DFT results

Compound	Case	Method	Remark	Ground-state Bader charge of Hf [e]	Final-state partial charge on Hf from Bader analysis, including the charge of the core hole [e]
aminated monoclinic HfO₂(001) with 3.8 × 10¹⁴ cm⁻² bridging NH₂ and 3.8 × 10¹⁴ cm⁻² bridging OH	surface Hf atom (bonded to 5 O and N, and to O of the adsorbate; 1.2 Å below the adsorbate-free surface's top heavy atom) beside intact adsorbed MeOH, coverage 0.95 per nm²	r2SCAN on r2SCAN+rVV10 geometries	the surface is metastable, as it has a lower form	2.61	2.75